Simulation summary

Compound  Case  Theory  Remark  Result
a-SiBCN containing 8 at.% H (Si₂₈B₂₄N₅₄C₈H₁₀ cell)  reaction B-N + H2 → B-H + H-N of one molecule with one B-N bond, 3 typical bonds, averaged  r²SCAN+rVV10  barely checked against measurements; the glass is a bond-switching model; this glass's gap and easiest reactions may be those of defects; probably about 0.2 eV too low, to judge by coupled cluster on molecules; at some sites the attacked bond doesn't fully break  ETS (vs. free gas + empty glass) 1.83 eV; activation energy relative to the molecule's lowest-energy state next to the bond 1.98 eV
phosphosilicate glass with one P to eight Si (modelled as Si32P4O74)  reaction Si-O + NH3 → Si-NH2 + H-O of one molecule with one Si-O bond, at one 1.61 Å bond picked as typical, with the attacked Si bonded to 4 O, and the leaving O to 2 Si at an angle of 156° to the bond  rev-vdW-DF2 on r²SCAN+rVV10 geometries  barely checked against measurements; the glass is a bond-switching model; probably about 0.2 eV too low, to judge by coupled cluster on molecules; the attacked bond doesn't fully break; a higher saddle may lie on the way  ETS (vs. free gas + empty glass) 2.00 eV; activation energy relative to the molecule's lowest-energy state next to the bond 2.00 eV
bare Ru(0001)  reaction [C5H14NSi]* + Hf(NEtMe)4 → NEtMe* + [C5H14NSi]Hf(NEtMe)3* (Hf(NEtMe)4 = tetrakis(ethylmethylamido)hafnium) at a full inhibitor layer of (dimethylamino)trimethylsilane (bound by SiMe3(NMe2) → SiC5H14N* + ½ H2; 1.9 per nm²), 1.57 nm² cell  optB88-vdW//r²SCAN+rVV10  not checked against measurements; from a constrained structure, not a true saddle  ΔE‡ relative to the separated reactants 1.89 eV; ΔE‡ (from the adsorbed state) 2.77 eV
OH-terminated amorphous Al₂O₃ (7.2 OH nm⁻²)  reaction [C6H4N3]* + MoO2Cl2 → Cl* + [C6H4N3]MoO2Cl at a full inhibitor layer of benzotriazole (bound by benzotriazole + OH* → C6H4N3* + H2O; 3.6 per nm²), 1.11 nm² periodic slab model  optB88-vdW//r²SCAN+rVV10  not checked against measurements; from a constrained structure, not a true saddle; one patch of a glass that a learned potential made; the slab has a lower form; the top may be a constrained point on the way into the layer  ΔE‡ relative to the separated reactants 1.47 eV; ΔE‡ (from the adsorbed state) 2.07 eV
disordered RuO₂ on Ru(0001) with an OH density of 3.8 nm⁻² (ruthenium native-oxide model)  reaction O-[C3H9Si]* + Ru(EtCp)2 → O-Ru(EtCp)* + [C3H9Si]EtCp (Ru(EtCp)2 = bis(ethylcyclopentadienyl)ruthenium) at a full inhibitor layer of (dimethylamino)trimethylsilane (bound by SiMe3(NMe2) + H* → SiC3H9* + C2H7N; 2.5 per nm²), less one molecule per cell,, 1.57 nm² periodic slab model  optB88-vdW//r²SCAN+rVV10  not checked against measurements; a structure isn't fully relaxed; from a constrained structure, not a true saddle; its electronic state is in doubt; one patch of a glass that a learned potential made; other bonds change too  ΔE‡ relative to the separated reactants 2.52 eV; ΔE‡ (from the adsorbed state) 3.61 eV
pristine Cu(111)  reaction [C6H6N]* + Hf(NO3)4 → NO3* + [C6H6N]Hf(NO3)3 at a full inhibitor layer of aniline (bound by aniline → C6H6N* + ½ H2; 5.4 per nm²), less one molecule per cell,, 1.48 nm² periodic slab model  r²SCAN+rVV10  not checked against measurements; a higher saddle may lie on the way; a surface atom is drawn up, over an unknown barrier; an unconfirmed saddle  ΔE‡ relative to the separated reactants 2.25 eV; ΔE‡ (from the adsorbed state) 2.71 eV
low-k organosilicate glass (SiCOH) with a 1:1 CH3:Si ratio (Si₂₂C₂₂O₃₃H₆₆ supercell)  reaction Si-O + HBr → Si-Br + H-O of one molecule with one Si-O bond, at one 1.65 Å bond selected for a low product energy, attacked Si coordinated by 3 O and 1 C, leaving O by 2 Si, Si–O–Si angle 128°  r²SCAN on r²SCAN+rVV10 geometries  barely checked against measurements; the glass is a bond-switching model; probably about 0.2 eV too low, to judge by coupled cluster on molecules  ETS (vs. free gas + empty glass) 1.37 eV; activation energy relative to the molecule's lowest-energy state next to the bond 1.26 eV
bare Mo(110)  reaction WF6 → WF5* + F*, 1.12 nm² cell  optB88-vdW//r²SCAN+rVV10  r2SCAN+rVV10 missed its lab check on barriers; a higher saddle may lie on the way; a lower path may exist  ΔE‡ relative to the separated reactants -1.77 eV
OH-terminated amorphous SiO₂ (4.1 OH nm⁻²)  reaction [C6H5O3P]H* + MoCl5 → [C6H5O3P]MoCl4* + HCl at a full inhibitor layer of phenylphosphonic acid (bound by PhPO3H2 + OH* → PC6H6O3* + H2O; 3.4 per nm²), less one molecule per cell,, 1.45 nm² periodic slab model  optB88-vdW//r²SCAN+rVV10  not checked against measurements; from a constrained structure, not a true saddle; one patch of a glass that a learned potential made; the products lie above the transition state; the slab has a lower form  ΔE‡ relative to the separated reactants -0.56 eV
amorphous Si3N4 with 4.3 NH2 and 4.3 NH per nm²  reaction [C5H7O2]* + Ru(dmpd)2 → dmpd* + [C5H7O2]Ru(dmpd) (Ru(dmpd)2 = bis(2,4-dimethylpentadienyl)ruthenium) at a full inhibitor layer of acetylacetone (enol) (bound by Hacac + NH2* → C5H7O2* + NH3; 3.4 per nm²), less one molecule per cell,, 1.16 nm² cell  rev-vdW-DF2//r²SCAN+rVV10  not checked against measurements; from a constrained structure, not a true saddle; its edge-sharing tetrahedra may be unusually reactive; one patch of a glass that a learned potential made; the slab has a lower form  ΔE‡ relative to the separated reactants 6.35 eV; ΔE‡ (from the adsorbed state) 7.15 eV
clean (100) surface of TiN  reaction C5H13O2Si* + H2 → C5H14O2Si + H* at a full inhibitor layer of trimethoxy(propyl)silane (bound by Si(nPr)(OMe)3 → SiC5H13O2* + CH3O*; 1.7 per nm²), 1.78 nm² periodic slab model  RPBE//r²SCAN+rVV10  r2SCAN+rVV10 missed its lab check on layers' densities and losses; a higher saddle may lie on the way  ΔE‡ relative to the separated reactants 1.15 eV
amorphous GeO2  reaction Ge-O + H2 → Ge-H + H-O of one molecule with one Ge-O bond, at one 1.76 Å bond picked as typical, with the attacked Ge bonded to 4 O, and the leaving O to 2 Ge at an angle of 126° to the bond  r²SCAN+rVV10  barely checked against measurements; a learned potential made the glass; probably about 0.2 eV too low, to judge by coupled cluster on molecules; reducing the cations instead may be far more favourable  ETS (vs. free gas + empty glass) 2.01 eV; activation energy relative to the molecule's lowest-energy state next to the bond 2.09 eV
OH-terminated amorphous HfO₂ (6.7 OH nm⁻²)  reaction [C5H13O2Si]* + Ru(tmm)(CO)3 → [C5H13O2Si]Ru(tmm)(CO)2* + CO (Ru(tmm)(CO)3 = tricarbonyl(trimethylenemethane)ruthenium) at a full inhibitor layer of trimethoxy(propyl)silane (bound by Si(nPr)(OMe)3 + H* → SiC5H13O2* + CH4O; 2.5 per nm²), less one molecule per cell,, 1.19 nm² periodic slab model  optB88-vdW//r²SCAN+rVV10  not checked against measurements; an unconfirmed saddle; one patch of a glass that a learned potential made  ΔE‡ relative to the separated reactants 0.92 eV; ΔE‡ (from the adsorbed state) 1.83 eV
pristine W(110)  reaction Mo(C6H6)2 → C12H11Mo* + H* (by C-H scission) at a full inhibitor layer of acetylacetone (enol) (bound by Hacac → C5H7O2* + ½ H2; 2.7 per nm²), 1.48 nm² periodic slab model  r²SCAN+rVV10  not checked against measurements; a structure isn't fully relaxed; the top may be a constrained point on the way into the layer  ΔE‡ relative to the separated reactants 2.71 eV; increase in TS energy caused by the inhibitor, relative to the uninhibited surface, each at its best site 6.55 eV
Si₂₈B₆P₄O₇₅ model of BPSG with three B and two P for every 14 Si  reaction B-O + HCl → B-Cl + H-O of one molecule with one B-O bond, one scissile bond (1.37 Å, chosen for a low TS), attacked B center bound to 3 O, leaving-group O to 1 B and 1 Si at 118° to the scissile bond  r²SCAN+rVV10  barely checked against measurements; the glass is a bond-switching model; probably about 0.2 eV too low, to judge by coupled cluster on molecules; the attacked bond doesn't fully break  ETS (vs. free gas + empty glass) 0.73 eV; activation energy relative to the molecule's lowest-energy state next to the bond 1.32 eV
methylated silica glass (SiCOH) with three Si atoms per methyl group (simulation cell Si₃₀C₁₀O₅₅H₃₀)  reaction Si-CH3 + HCl → Si-Cl + CH4 of one molecule with one Si-CH3 bond, for one representative 1.83 Å Si–C bond, attacked Si coordinated by 3 O and 1 C, leaving C by 3 H and 1 Si, at 110°, 110° and 112° to the breaking bond  PBE0-D3(BJ) on r²SCAN+rVV10 geometries  barely checked against measurements; the glass is a bond-switching model; probably about 0.2 eV too low, to judge by coupled cluster on molecules  ETS (vs. free gas + empty glass) 1.85 eV; activation energy relative to the molecule's lowest-energy state next to the bond 1.91 eV
OH-terminated amorphous InGaZnO₄ (6.9 OH nm⁻²)  reaction [C4H9S]* + HfCl4 → Cl* + [C4H9S]HfCl3 at a full inhibitor layer of butanethiol (bound by BuSH + OH* → C4H9S* + H2O; 5.2 per nm²), less one molecule per cell,, 1.16 nm² periodic slab model  optB88-vdW//r²SCAN+rVV10  not checked against measurements; from a constrained structure, not a true saddle; one patch of a glass that a learned potential made; the products lie above the transition state; the slab has a lower form; the top may be a constrained point on the way into the layer  ΔE‡ relative to the separated reactants -0.38 eV
native oxide of Co metal (wurtzite CoO(0001) model, 5.7 bridging OH groups per nm²)  reaction MoCl5 → MoCl4* + Cl* at a full inhibitor layer of acetylacetone (enol) (bound by Hacac + OH* → C5H7O2* + H2O; 2.8 per nm²), less one molecule per cell,, 1.40 nm² periodic slab model  HSE06-D3(BJ)//r²SCAN+rVV10  not checked against measurements  ΔE‡ relative to the separated reactants -3.77 eV; increase in TS energy caused by the inhibitor, relative to the uninhibited surface, each at its best site 0.46 eV
hydroxylated monoclinic ZrO2(-111), with 4.5 bridging OH per nm²  reaction SiMe2(NMe2)2 → SiMe2(NMe2)* + NMe2* (SiMe2(NMe2)2 = bis(dimethylamino)dimethylsilane), 1.33 nm² cell  rev-vdW-DF2//r²SCAN+rVV10  r2SCAN+rVV10 missed its lab check on barriers; a lower path may exist  ΔE‡ relative to the separated reactants 0.39 eV
hydroxylated wurtzite ZnO(0001) (5.6 bridging OH/nm²)  reaction O-H* + HfCl4 → O-HfCl3* + HCl, 1.08 nm² periodic slab model  rev-vdW-DF2//r²SCAN+rVV10  r2SCAN+rVV10 missed its lab check on barriers; other bonds change too; the polar slab has an unscreened field  ΔE‡ relative to the separated reactants -2.40 eV; largest on-path barrier, referenced to a local minimum along the path 1.36 eV
amorphous Ta2O5  reaction Ta-O + H2O → Ta-OH + H-O of one molecule with one Ta-O bond, at one 2.07 Å bond picked as typical, with the attacked Ta bonded to 6 O, and the leaving O to 3 Ta at angles of 106° and 106° to the bond  r²SCAN on r²SCAN+rVV10 geometries  barely checked against measurements; a learned potential made the glass; other bonds change too; probably about 0.2 eV too low, to judge by coupled cluster on molecules; the search is unsure in glasses with a metal; the attacked bond doesn't fully break  ETS (vs. free gas + empty glass) 1.31 eV; activation energy relative to the molecule's lowest-energy state next to the bond 0.94 eV
Na₂Si₂O₅ (amorphous)  reaction Si-O + H2O → Si-OH + H-O of one molecule with one Si-O bond, single site picked for low TS energy, d(Si–O) = 1.57 Å, attacked Si coordination 4 O, leaving O coordination 1 Si + 3 Na, angles to the bond at that O = 92°, 100°, 147°  r²SCAN on r²SCAN+rVV10 geometries  barely checked against measurements; a learned potential made the glass; other bonds change too; probably about 0.2 eV too low, to judge by coupled cluster on molecules; the search is unsure in glasses with a metal; the attacked bond doesn't fully break  ETS (vs. free gas + empty glass) 0.16 eV
Cu2O(100) with 5.6 bridging OH per nm² (a model of copper's native oxide)  reaction Ru(tmm)(CO)3 → Ru(tmm)(CO)2* + CO (Ru(tmm)(CO)3 = tricarbonyl(trimethylenemethane)ruthenium) at a full inhibitor layer of bis(dimethylamino)dimethylsilane (bound by SiMe2(NMe2)2 + H* → SiC4H12N* + C2H7N; 1.4 per nm²), less one molecule per cell,, 1.43 nm² cell  r²SCAN+rVV10  not checked against measurements; an unconfirmed saddle  ΔE‡ relative to the separated reactants 0.46 eV; ΔE‡ (from the adsorbed state) 1.24 eV; increase in TS energy caused by the inhibitor, relative to the uninhibited surface, each at its best site 0.00 eV
pristine Co(0001)  reaction Hf(NMe2)4 → C8H23HfN4* + H* (by C-H scission; Hf(NMe2)4 = tetrakis(dimethylamido)hafnium) at a full inhibitor layer of butanethiol (bound by BuSH → C4H9S* + ½ H2; 6.1 per nm²), 1.47 nm² periodic slab model  rev-vdW-DF2//r²SCAN+rVV10  not checked against measurements; a surface atom is drawn up, over an unknown barrier; from a constrained structure, not a true saddle  ΔE‡ relative to the separated reactants 5.00 eV; ΔE‡ (from the adsorbed state) 5.42 eV
(010) surface of fluorinated β-Ga₂O₃, 11.6 F atoms/nm²  ligand transfer F* + Al(CH3)3 → CH3* + AlF(CH3)2, which hands CH3 to a top Ga atom (originally bonded to 3 F and 2 O), in-plane supercell area: 1.37 nm2  rev-vdW-DF2//r²SCAN+rVV10  r2SCAN+rVV10 missed its lab check on barriers; the saddle may be that of another motion; the surface is metastable, as it has a lower form  saddle-point energy relative to the separated reactants -1.99 eV; reverse activation barrier relative to the adsorbed products 0.61 eV; highest overall barrier between any state and a later state, with the desorption step counted 1.26 eV
organosilicate glass (SiCOH) with CH2 as a quarter of its bridges (modelled as Si32C16O48H32)  reaction Si-C + H2O → Si-OH + H-C of one molecule with one Si-C bond, at one 1.86 Å bond picked as typical, with the attacked Si bonded to 2 O and 2 C, and the leaving C to 2 H and 2 Si at angles of 108°, 110° and 118° to the bond  r²SCAN on r²SCAN+rVV10 geometries  barely checked against measurements; the glass is a bond-switching model; probably about 0.2 eV too low, to judge by coupled cluster on molecules  ETS (vs. free gas + empty glass) 2.13 eV; activation energy relative to the molecule's lowest-energy state next to the bond 2.52 eV
a-SiO_x with x = 1.5 (simulation cell: Si₄₄O₆₆)  reaction Si-O + H2O → Si-OH + H-O of one molecule with one Si-O bond, scission of a representative 1.63 Å bond, with 4 O around the attacked silicon and 2 Si subtending 156° at the leaving oxygen  PBE0-D3(BJ) on r²SCAN+rVV10 geometries  barely checked against measurements; the glass is a bond-switching model; probably about 0.2 eV too low, to judge by coupled cluster on molecules  ETS (vs. free gas + empty glass) 1.40 eV; activation energy relative to the molecule's lowest-energy state next to the bond 1.77 eV